Simulation summary

r2SCAN predicts that W substituting for Ge in rutile GeO2 in P42/mnm (1 in 16) (remark: doubtful) has a maximum spin magnetic moment on a single atom of 0.990 μB. r2SCAN predicts that Ti_Sc in CdSc2Se4 in I4_1/amd (1/8 substitution) has a maximum spin magnetic moment on a single atom of 0.856 μB. MS0 predicts that AgCu4Dy in F-43m has a maximum spin magnetic moment on a single atom of 4.523 μB. sX-LDA predicts that UPS in P4/nmm has a maximum spin magnetic moment on a single atom of 2.746 μB. Experimentally, it has an ordered moment of 1.6 μB (ZrSiS type, for U). PBEsol gives a (110) surface slab of AlCoTiV (around 8 Å in thickness) a maximum spin magnetic moment on a single atom of 2.032 μB. HISS gives In15FeSe16 in P3m1 a maximum spin magnetic moment on a single atom of 3.767 μB. r2SCAN predicts that N_O in tetragonal ClOY (1/8 substitution) (remark: doubtful) has a maximum spin magnetic moment on a single atom of 0.538 μB. r2SCAN predicts that As_Se in FSeY in P-6m2 (x_As = 5.56%) (remark: doubtful) has a maximum spin magnetic moment on a single atom of 0.479 μB. HSE06 gives ordered FeIn0.5Ga1.5Se4 in C2 a maximum spin magnetic moment on a single atom of 3.484 μB. r2SCAN gives Mo substituting for Tc in LiCa2TcH6 in Fm-3m (1 in 4) (remark: doubtful) a maximum spin magnetic moment on a single atom of 0.428 μB. LDA gives neutral v_Sb (11-fold site) in Cs2Sb in Pnma (periodic cell with 48 atoms) (remark: doubtful: the result may have an error that comes from the set-up or the analysis) a maximum spin magnetic moment on a single atom of 0.000 μB. rVV10 predicts that a freestanding sheet of FeO6Pd2 in P-31m (thickness of 3 layers) has a maximum spin magnetic moment on a single atom of 1.665 μB. HSE12 predicts that Mo3S6Se2V in P-6m2 has a maximum spin magnetic moment on a single atom of 1.368 μB. r²SCAN-L gives Ga2MnO8W in Cmmm a maximum spin magnetic moment on a single atom of 2.661 μB. HSE06 gives Rh4Ni5 in I4/mmm (remark: doubtful: the run may have ended in a false, metastable or unconverged electronic or spin state) a maximum spin magnetic moment on a single atom of 1.110 μB. r2SCAN gives a (110) surface slab of I3InMn (around 8 Å in thickness, indices relative to the ordered structure's axes, outermost I exchanged for Cl) a maximum spin magnetic moment on a single atom of 4.398 μB.